DFT results

1. Li interstitial inside the layer of free-standing monolayer 2H-MoSe2: HSE06 (remark: the same atoms are lower as another defect; such sites, shapes and spins missed their lab check) nearest-neighbour Li–Mo distance in charge state 0 2.25 Å, net Bader charge of Li in the 0 charge state 0.79 e, nearest-neighbour Li–Mo distance in charge state -1 2.25 Å, net Bader charge of Li in the -1 charge state 0.79 e, net magnetic moment from spin at q = -2 1 μ_B, nearest-neighbour Li–Mo distance in charge state -2 2.25 Å